DFT results

| crystal | space group | theory | density [g/cm³] | mean nearest-neighbor separation [Å] | unit-cell parameter a [Å] | lattice constant c [Å] | Co-site bond length averaged over the 8 nearest neighbours [Å] |
|---|---|---|---|---|---|---|---|
| rhombohedral Ni4AgCoSn2 | R3m | DFT (PBEsol) | 9.886 | 2.510 | 4.223 | 20.85 | 2.536 |